In2Y3Al3N8 in Pm was studied in DFT-PBE, where its lattice parameter a equals 6.277 Å, its b-axis lattice constant equals 3.479 Å, its lattice parameter c equals 10.53 Å, its ρ equals 4.978 g cm⁻³, its average nearest-neighbor distance equals 2.025 Å and its cell angle beta (conventional cell) equals 90.57 degrees.